First-principles data

amorphous In-Zn oxide (In:Zn = 1:3), Zn atom (bonded to 4 O; 3.91 Å from the defect) at an O vacancy holding one H (charge +1; as H on metal; the missing O was bonded to 1 In and 3 Zn; nearest metals In at 1.8 Å, Zn at 2.1 Å, Zn at 2.2 Å, Zn at 2.2 Å and In at 3.3 Å) / r2SCAN (remark: not checked against measurements; a learned potential made the glass; without the cell's charged background, about 0.2 eV higher per unit of positive charge; with the core hole its sign may differ) / Zn 1s binding energy shift without final-state effects, relative to the Zn average in the defect-free film 0.15 eV / defect-induced initial-state shift in the Zn 1s binding energy of the same atom -0.07 eV
amorphous Ga-Zn oxide (Ga:Zn = 1:2), Zn atom (bonded to 4 O; 2.85 Å from the defect) at interstitial H (charge -1; as H on metal; nearest metals Zn at 1.6 Å, Zn at 1.7 Å, Ga at 2.5 Å, Zn at 2.9 Å and Zn at 2.9 Å) / r2SCAN (remark: not checked against measurements; a learned potential made the glass; usually not the lowest form at this charge; includes a lasting rearrangement of the glass; without the cell's charged background, about 0.2 eV higher per unit of positive charge; with the core hole its sign may differ) / Zn 1s binding energy shift without final-state effects, relative to the Zn average in the defect-free film -0.11 eV / defect-induced initial-state shift in the Zn 1s binding energy of the same atom -0.13 eV
amorphous In-Zn mixed oxide with a molar In-to-Zn ratio of 1:2, Zn atom (bonded to 4 O; to 3 O without the defect; 3.69 Å from the defect) at an O vacancy holding one H (charge +1; as H on metal; the missing O was bonded to 2 In and 1 Zn; nearest metals Zn at 1.8 Å, In at 2.0 Å, In at 2.3 Å, In at 3.2 Å and Zn at 3.5 Å) / r2SCAN (remark: not checked against measurements; a learned potential made the glass; without the cell's charged background, about 0.2 eV higher per unit of positive charge; with the core hole its sign may differ) / Zn 1s binding energy shift without final-state effects, relative to the Zn average in the defect-free film 0.57 eV / defect-induced initial-state shift in the Zn 1s binding energy of the same atom -0.11 eV
amorphous Ga-Zn mixed oxide with a molar Ga-to-Zn ratio of 1:1, Zn atom (with a share of the trapped electrons; neighbours O at 1.95, 1.98 and 2.08 Å; nearest metal Ga at 2.37 Å; 4.7 Å from the defect) at an O vacancy holding one H (charge -1; as H on metal; the missing O was bonded to 1 Ga and 2 Zn; nearest metals Zn at 1.5 Å, Zn at 2.1 Å, Ga at 2.7 Å, Ga at 2.9 Å and Ga at 3.4 Å) / r2SCAN (remark: not checked against measurements; a learned potential made the glass; metals trap two of the electrons; without the cell's charged background, about 0.2 eV higher per unit of positive charge; with the core hole its sign may differ) / Zn 1s binding energy shift without final-state effects, relative to the Zn average in the defect-free film 0.04 eV / defect-induced initial-state shift in the Zn 1s binding energy of the same atom -0.20 eV
amorphous indium gallium zinc oxide with an atomic ratio of In:Ga:Zn = 1:3:6, Zn atom (bonded to 4 O; 3.37 Å from the defect) at an O vacancy holding one H (charge +1; as H on metal; the missing O was bonded to 1 Ga and 2 Zn; nearest metals Zn at 1.8 Å, Ga at 1.8 Å, Ga at 2.8 Å, Zn at 2.9 Å and Zn at 3.4 Å) / r2SCAN (remark: not checked against measurements; a learned potential made the glass; without the cell's charged background, about 0.2 eV higher per unit of positive charge; with the core hole its sign may differ) / Zn 1s binding energy shift without final-state effects, relative to the Zn average in the defect-free film 0.44 eV / defect-induced initial-state shift in the Zn 1s binding energy of the same atom 0.08 eV
amorphous Ga-Zn mixed oxide with a molar Ga-to-Zn ratio of 2:1, Zn atom (bonded to 4 O; to 5 O without the defect; 3.93 Å from the defect) at an O vacancy (charge 0; the missing O was bonded to 3 Ga; nearest metals Ga at 1.3 Å, Ga at 1.8 Å, Ga at 2.9 Å, Zn at 3.4 Å and Ga at 3.5 Å) / r2SCAN (remark: not checked against measurements; a learned potential made the glass; includes a lasting rearrangement of the glass; with the core hole its sign may differ) / Zn 1s binding energy shift without final-state effects, relative to the Zn average in the defect-free film 0.62 eV / defect-induced initial-state shift in the Zn 1s binding energy of the same atom 0.79 eV
a-InGaZnO₄ (low density, 5.53 g/cc), Zn atom (bonded to 4 O; 3.45 Å from the defect) at an O vacancy holding one H (charge -1; as H on metal; the missing O was bonded to 3 In and 1 Zn; nearest metals Zn at 2.1 Å, In at 2.3 Å, In at 2.5 Å, In at 2.5 Å and In at 2.8 Å) / r2SCAN (remark: not checked against measurements; a learned potential made the glass; it may ionize in a larger cell; metals trap two of the electrons, and in HSE06 such forms are almost never as stable as charge +1; without the cell's charged background, about 0.2 eV higher per unit of positive charge; with the core hole its sign may differ) / Zn 1s binding energy shift without final-state effects, relative to the Zn average in the defect-free film -0.18 eV / defect-induced initial-state shift in the Zn 1s binding energy of the same atom -0.12 eV
amorphous indium gallium zinc oxide with an atomic ratio of In:Ga:Zn = 5:1:6, Zn atom (bonded to 4 O; 3.75 Å from the defect) at an O vacancy with one H 2.7 Å away (charge -1; as H on metal; the missing O was bonded to 2 In and 2 Zn; the metals nearest to the vacant site are In at 1.7 Å, Zn at 1.9 Å, In at 2.0 Å, Zn at 2.7 Å and Ga at 3.6 Å) / r2SCAN (remark: not checked against measurements; a learned potential made the glass; it may ionize in a larger cell; metals trap two of the electrons, and in HSE06 such forms are almost never as stable as charge +1; without the cell's charged background, about 0.2 eV higher per unit of positive charge; with the core hole its sign may differ) / Zn 1s binding energy shift without final-state effects, relative to the Zn average in the defect-free film 0.10 eV / defect-induced initial-state shift in the Zn 1s binding energy of the same atom -0.03 eV
amorphous In-Zn mixed oxide with a molar In-to-Zn ratio of 1:5, Zn atom (bonded to 4 O; 2.40 Å from the defect) at interstitial H (charge +1; as a hydroxyl; nearest metals Zn at 2.2 Å, Zn at 2.3 Å, Zn at 2.4 Å, Zn at 2.5 Å and Zn at 2.6 Å) / r2SCAN (remark: not checked against measurements; a learned potential made the glass; without the cell's charged background, about 0.2 eV higher per unit of positive charge; with the core hole its sign may differ) / Zn 1s binding energy shift without final-state effects, relative to the Zn average in the defect-free film 0.16 eV / defect-induced initial-state shift in the Zn 1s binding energy of the same atom 0.03 eV
amorphous Ga-Zn mixed oxide with a molar Ga-to-Zn ratio of 1:5, Zn atom (bonded to 3 O; to 4 O without the defect; 3.70 Å from the defect) at interstitial H (charge -1; as a hydroxyl; nearest metals Zn at 2.5 Å, Zn at 2.5 Å, Zn at 2.8 Å, Zn at 2.9 Å and Ga at 3.0 Å) / r2SCAN (remark: not checked against measurements; a learned potential made the glass; metals trap two of the electrons, and in HSE06 such forms are almost never as stable as charge +1; includes a lasting rearrangement of the glass; without the cell's charged background, about 0.2 eV higher per unit of positive charge; with the core hole its sign may differ) / Zn 1s binding energy shift without final-state effects, relative to the Zn average in the defect-free film 0.88 eV / defect-induced initial-state shift in the Zn 1s binding energy of the same atom 0.97 eV